First-principles data

Cl6 Er1 Na3(001) surface [P21/c, #14] by r2SCAN+rVV10 -> energy of adsorption of CO using the density functional chosen for this attempt -0.36 eV
TbScCl6 [P42nm], (110) surface by r2SCAN+rVV10 -> energy of adsorption of CO using the density functional chosen for this attempt -0.73 eV
Cl4 Ho1 Na1(010) surface [P2/c, #13] by r2SCAN+rVV10 -> energy of adsorption of CO using the density functional chosen for this attempt -0.31 eV